Computed values

Nb4SnC2N in P-6m2 by r2SCAN meta-GGA → L* value 77, a* coordinate in CIELAB color space -1, b* value 3, CIELAB chroma 3